Calculated properties

MoOCl$_2$(ads) → MoOCl(ads) + Cl(ads) on the Mo(110) surface / harmonic transition-state theory on optB88-vdW//rev-vdW-DF2 (remark: the same calculation in rev-vdW-DF2 missed its lab check on barriers) / log10 of the forward rate constant in s⁻¹ (200 °C) 11.0 / log10 of the forward rate constant in s⁻¹ (300 °C) 11.3 / log10 of the forward rate constant in s⁻¹ (400 °C) 11.4 / log10 of the backward rate constant in s⁻¹ (300 °C, per site at unit coverages) 6.0
amorphous oxide with a metal composition of In:Ga:Zn = 3:1:1, In atom (neighbours O at 2.13, 2.14, 2.15, 2.18, 2.31 and 2.31 Å; nearest metal In at 3.19 Å; 4.79 Å from the defect) at an O vacancy (charge +1; the missing O was bonded to 4 In; nearest metals In at 1.9 Å, In at 2.1 Å, In at 2.3 Å, In at 2.8 Å and Zn at 3.8 Å) / DFT-r2SCAN (remark: a learned potential made the glass; the structure isn't a minimum in HSE06; this form is never the stable one in HSE06) / net s spin on the atom (in its PAW sphere) 0.002 electrons / net p spin on the atom (in its PAW sphere) 0.001 electrons / net d spin on the atom (in its PAW sphere) 0.001 electrons
isolated neutral As–Rh atom pair, energetically most favorable electronic state identified / scalar-relativistic r2SCAN / energy of the next electron configuration found above the lowest (1.6 Å apart) 0.44 eV / energy of the next electron configuration found above the lowest (1.8 Å apart) 0.31 eV / energy of the next electron configuration found above the lowest (2 Å apart) 0.08 eV
gas-phase dissociative ionization e⁻ + SiF3(OSiMe3) → SiF2(OSiMe3)⁺ (rearranged) + F + 2 e⁻ / r2SCAN-D4//ωB97X-D3(BJ) (remark: not checked against measurements) / thermochemical threshold energy at 0 K 12.92 eV